Simulation summary

When Co1 Fe1 Ni1 Pt1 (Pmmm) is calculated with LAK, the calculated bandgap is 0.00 eV.

When spinel cadmium indium oxide (+0.75% biaxial strain in the (110) plane) is calculated with DFT-PBE, the calculated bandgap is 0.87 eV.

We ran GW (G0W0@PBE) on alpha-caesium chloride (Pm-3m) (-1.5% biaxial strain in the (111) plane) and found that its calculated bandgap is 7.93 eV. As measured, unstrained CsCl (Pm-3m) has a band gap of 8.0 eV.

When CH (P-3m1) is calculated with GW (G0W0@PBE), the calculated bandgap is 5.73 eV.